monoclinic Au4 Ti1 Zn1 (C2/m, #12) by r2SCAN meta-GGA -> V$_{zz}$ at the Ti nucleus 1.98 ×10²¹ V/m², η$_{Q}$(Ti) 0.17, magnitude of the Ti quadrupole coupling constant 11.8 MHz, Ti NQR frequency ν$_{NQR}$ (highest line) 2.52 MHz, V$_{zz}$ at the Zn nucleus -2.03 ×10²¹ V/m², η$_{Q}$(Zn) 0.18
Ba4Cu3Al (Pmm2) by r2SCAN meta-GGA -> spectral width of the hyperbolic regime 0.00 eV, average interband ε₂ between 800 and 2500 nm 23
cubic Au7 Ge1 (Fm$\bar{3}$m, #225) by r2SCAN meta-GGA -> CIELAB lightness L* 85, color coordinate a* 5, b* 13, CIELAB chroma C* 14
monoclinic Cl8 Na2 Pb1 Pu1 (P2/m, #10) by r2SCAN+rVV10 shifted to the HSE06 gap -> computed absorption onset relative to the band gap 0.31 eV, direct-transition absorption onset at α = 10 × 10⁴ cm⁻¹ 4.35 eV, α at 589 nm (direct transitions only) 1.4 per μm, theoretical maximum power conversion efficiency of a 0.5 μm thick solar cell from direct absorption 21.6 %